Simulation summary

crystal & symmetry & case & functional & remark & result \\
\hline
tetragonal Ba$_2$CuGe$_2$O$_7$ & P-42$_1$m & - & r²SCAN & doubtful & directionally averaged hole effective mass (harmonic mean) 1.602 m_e \\
rhombohedral NbSeSH & R3m & - & LDA & - & directionally averaged hole effective mass (harmonic mean) 0.855 m_e \\
trigonal In$_3$Ga$_5$Se$_5$S$_3$ & P3m1 & under 1 GPa & rev-vdW-DF2 & - & directionally averaged hole effective mass (harmonic mean) 0.195 m_e \\
Ga2AlB2P5 & R3m & -1% uniaxial strain along [0001] & PBEsol & - & directionally averaged hole effective mass (harmonic mean) 0.308 m_e; strain-induced change in total energy 1.231 meV per atom; axial stress under uniaxial loading (tensile positive) -2.329 GPa \\
cubic ScPb$_2$TaO$_6$ & Fm-3m & - & PBEsol & - & directionally averaged hole effective mass (harmonic mean) 0.453 m_e \\
tetragonal InGa$_6$P$_7$ & I-4m2 & (110) plane strained biaxially by +1% & r²SCAN & - & directionally averaged hole effective mass (harmonic mean) 0.242 m_e; strain-induced change in total energy 1.712 meV per atom; mean biaxial stress (tension positive) 1.376 GPa \\
orthorhombic K$_2$Au$_2$TiSe$_4$ & C222 & - & TASK & - & directionally averaged hole effective mass (harmonic mean) 0.574 m_e; median optical transition energy E$_{med}$ 5.186 eV \\
C14H12Ag2F6N4O4 & P-1 & - & LDA & - & directionally averaged hole effective mass (harmonic mean) 2.891 m_e \\
Ag2ZnAl2S5 & Cm & - & PBEsol & - & directionally averaged hole effective mass (harmonic mean) 0.696 m_e \\
Tl2MnF4 & I4/mmm & - & rSCAN & - & directionally averaged hole effective mass (harmonic mean) 1.205 m_e; highest spin moment of any atom 4.599 Bohr magnetons \\
triclinic C$_{14}$H$_{14}$Cl$_2$CdN$_2$O & P-1 & - & r2SCAN+D3(BJ) & doubtful & directionally averaged hole effective mass (harmonic mean) 2.307 m_e \\
rhombohedral CO$_2$ & R-3c & under 2 GPa & rVV10 & doubtful & directionally averaged hole effective mass (harmonic mean) 3.909 m_e \\
tetragonal Cu$_2$MnHfS$_4$ & I-42m & (010) plane strained biaxially by -1% & r2SCAN+rVV10 & - & directionally averaged hole effective mass (harmonic mean) 1.417 m_e; highest spin moment of any atom 4.321 Bohr magnetons \\
hexagonal SiHF$_3$ & P6$_3$ & under 8 GPa & rVV10 & doubtful & directionally averaged hole effective mass (harmonic mean) 3.315 m_e \\
monoclinic C$_5$H$_8$Se$_3$ & C2/c & - & r2SCAN+D3(BJ) & doubtful & directionally averaged hole effective mass (harmonic mean) 1.931 m_e \\
tetragonal XeF$_2$ & I4/mmm & [001] axis strained uniaxially by -1.5% & r2SCAN+D3(BJ) & - & directionally averaged hole effective mass (harmonic mean) 1.496 m_e \\